Computed values

TbO(NO3) (space group Aem2); DFT (r2SCAN) (remark: 4f moments left out); net moment 0.00 μB/atom
NaTaSiO5 (space group C2/c); DFT (r2SCAN); volume 12.2 Å³/atom
Hg3Cd8MoTe12 (space group P1); hybrid DFT (HSE06); theoretical band gap 0.58 eV
InBiSrBaO6(100) (space group F-43m, no. 216); DFT (r2SCAN) (remark: perhaps lowered by a distortion); surface energy 1.03 J/m2